Computed values

Ba2Ca2Hf3TiO12 (P-4) was studied in PBE+U (remark: doubtful: it includes the strain energy of another functional's geometry), where its mixing enthalpy with respect to I4̄2m BaCaTi₂O₆ and I4̄2m BaCaHf₂O₆ equals 4.301 meV atom⁻¹.